Computed values

Compound, Case, Theory, Remark, L-valley energy relative to the conduction band minimum in the undoped host [eV]
"V-substituted SiGe (F-43m, Si-site dopant fraction 6.25%, dopant concentration 1.5×10²¹ cm⁻³)", "ordered alloy, periodic array of neutral dopants, at the undoped r2SCAN lattice, no spin-orbit coupling", TASK on r2SCAN geometries, not checked against measurements, 0.541